Relaxed structures from a DFT study of cleavage through a sheet of Zr on Co sites in the (111) plane of CoSi2 (Fm-3m); fluorite-type structure, 2.05 Zr per nm² or 1 per 4 primitive cells of the plane, neutral cell, cut between atomic planes 1.53 Å apart, with Si outermost on both sides

They can include metastable forms, forms that only their symmetry keeps from distorting, and reference structures, such as a clean host or a free molecule. Many lattices were held, and may come from another functional. Learned potentials proposed many of the starting structures, and made any amorphous part.

A slab (15 Co, 32 Si and 1 Zr atoms), relaxed in r2SCAN with the first 16 atoms held:
48
Lattice="7.5133 0 0 3.7567 6.5068 0 0 0 23.2" pbc="T T F"
Co 3.757 2.169 10.084
Co 7.513 2.169 10.084
Co 5.635 5.422 10.084
Co 9.392 5.422 10.084
Si 0 0 10.851
Si 3.757 0 10.851
Si 1.878 3.253 10.851
Si 5.635 3.253 10.851
Si 3.757 2.169 12.385
Si 7.513 2.169 12.385
Si 5.635 5.422 12.385
Si 9.392 5.422 12.385
Co 0 0 13.151
Co 3.757 0 13.151
Co 1.878 3.253 13.151
Co 5.635 3.253 13.151
Si 0.01 0.005 6.37
Si 1.884 3.257 6.377
Si 5.65 3.258 6.373
Si 7.523 6.506 6.383
Co 1.892 1.089 7.029
Co 5.647 1.09 7.021
Co 3.769 4.341 7.014
Co 7.526 4.342 7.029
Si 3.769 2.175 7.788
Si 7.523 2.173 7.787
Si 5.645 5.425 7.79
Si 9.403 5.426 7.791
Si 1.876 1.082 9.324
Si 5.636 1.082 9.321
Si 3.755 4.341 9.316
Si 7.513 4.339 9.327
Si 1.887 1.071 13.882
Si 5.652 1.102 13.908
Si 3.748 4.325 13.923
Si 7.525 4.354 13.998
Si 3.812 0.078 15.311
Si 1.848 3.122 15.411
Si 3.779 6.485 15.38
Si 5.637 3.3 15.563
Co 1.946 0.945 16.185
Co 5.647 1.054 16.24
Co 3.579 4.303 16.24
Si 3.751 2.149 16.778
Si 7.572 1.997 16.981
Zr 7.91 4.709 17.063
Si 5.288 5.443 17.147
Si 10.314 5.976 17.591

A slab (15 Co, 32 Si and 1 Zr atoms), relaxed in r2SCAN with the first 16 atoms held:
48
Lattice="7.5133 0 0 3.7567 6.5068 0 0 0 23.2" pbc="T T F"
Co 3.758 2.168 10.084
Co 7.514 2.168 10.084
Co 5.636 5.421 10.084
Co 9.393 5.421 10.084
Si 1.879 3.252 10.851
Si 5.636 3.252 10.851
Si 3.758 6.506 10.851
Si 7.514 6.506 10.851
Si 3.758 2.168 12.385
Si 7.514 2.168 12.385
Si 5.636 5.421 12.385
Si 9.393 5.421 12.385
Co 1.879 3.252 13.151
Co 5.636 3.252 13.151
Co 3.758 6.506 13.151
Co 7.514 6.506 13.151
Si 5.637 3.254 6.371
Si 9.39 3.253 6.371
Si 3.758 6.506 6.359
Si 7.515 6.504 6.371
Co 1.879 1.084 7.015
Co 5.635 1.083 7.015
Co 3.758 4.337 7.015
Co 7.514 4.337 7.033
Si 3.758 2.168 7.784
Si 7.515 2.166 7.782
Si 5.633 5.422 7.782
Si 9.394 5.424 7.782
Si 1.878 1.084 9.311
Si 5.636 1.082 9.311
Si 3.759 4.338 9.311
Si 7.514 4.337 9.327
Si 5.613 1.026 13.853
Si 1.841 1.132 13.853
Si 3.819 4.346 13.853
Si 7.514 4.337 13.997
Si 3.406 0.061 15.413
Si 5.758 2.917 15.413
Si 2.108 3.526 15.413
Si 3.758 6.506 15.382
Co 5.404 0.668 16.162
Co 1.635 1.492 16.162
Co 4.233 4.344 16.162
Si 3.758 2.168 16.734
Zr 7.514 4.337 16.907
Si 7.119 1.727 17.108
Si 9.972 5.3 17.108
Si 5.452 5.984 17.108

A periodic cell of the crystal with a sheet of the guest (Co15ZrSi32), relaxed in r2SCAN with its height free:
{"group": "R-3m", "cell": {"a": 7.513, "c": 37.856}, "sites": [["Co", "3b", 0, 0, 0.5], ["Co", "6c", 0, 0, 0.2492], ["Co", "9d", 0, 0.5, 0.5], ["Co", "9e", 0, 0.5, 0], ["Co", "18h", 0.0038, 0.5019, 0.2483], ["Si", "6c", 0, 0, 0.0706], ["Si", "6c", 0, 0, 0.1875], ["Si", "6c", 0, 0, 0.3098], ["Si", "6c", 0, 0, 0.44], ["Si", "18h", 0, 0.5, 0.1869], ["Si", "18h", 0.0023, 0.5012, 0.4397], ["Si", "18h", 0.005, 0.5025, 0.9357], ["Si", "18h", 0.044, 0.522, 0.3075], ["Zr", "3a", 0, 0, 0]]}

A periodic cell of the crystal with a sheet of the guest (15 Co, 32 Si and 1 Zr atoms), relaxed in r2SCAN with its height free:
48
Lattice="7.5133 0 0 3.7567 6.5068 0 -3.7567 -2.1689 12.4653" pbc="T T T"
Si 3.626 -0.022 0.844
Si 1.917 3.385 0.763
Si 5.717 3.121 0.873
Si 7.288 0.07 1.133
Co 1.722 1.167 1.394
Co 3.82 4.381 1.441
Co 7.514 4.311 1.554
Co 5.427 1.062 1.775
Si 5.641 5.462 2.327
Si 3.606 2.228 2.352
Si 7.408 2.181 2.446
Si 9.352 5.37 2.44
Si 1.806 1.126 3.831
Si 3.748 4.367 3.848
Si 7.486 4.346 3.903
Si 5.573 1.091 4.02
Co 3.652 2.214 4.648
Co 5.622 5.479 4.601
Co 7.469 2.187 4.702
Co 9.389 5.386 4.714
Si 3.74 0.026 5.418
Si 5.57 3.296 5.377
Si -0.019 0.014 5.453
Si 1.807 3.251 5.534
Si 1.895 -1.01 6.891
Si -1.866 -1.117 7.002
Si -0.072 2.202 6.972
Si 3.666 2.204 6.957
Co 5.496 3.346 7.647
Co 3.832 0.053 7.722
Co 0.011 0.012 7.779
Co 1.76 3.2 7.968
Si 7.372 4.399 8.38
Si 1.94 0.95 8.535
Si 5.702 1.219 8.455
Si 3.649 4.358 8.535
Si 5.482 3.435 9.937
Si 4.202 0.166 10.003
Si 0.179 -0.076 10.052
Si 2.15 2.734 10.147
Co 5.997 1.444 10.812
Co 2.256 0.596 10.948
Co 3.558 4.287 10.931
Zr 0.245 4.246 11.057
Si -1.607 -0.635 11.649
Si 0.471 1.758 11.684
Si 3.919 2.107 11.714
Si 1.695 -1.312 11.933
